Calculated properties

Ti3Nb3Ir2 (space group No. 25) was studied in LDA, where its density of states within about 0.2 eV of the Fermi level equals 0.886 states/eV per atom. Within HSE06, GaAlSSe2 (space group No. 9) (-3% biaxial strain parallel to (001)) is found to have a theoretical band gap of 3.26 eV.